[r2SCAN with HSE06 band edges] Ga3O7P (space group R3m), Va_{O}, site 9b at 0.23 0.77 0.2, in the growth that favours it most (remark: further charges may be stable): formation energy with Fermi level in mid gap = 0.30 eV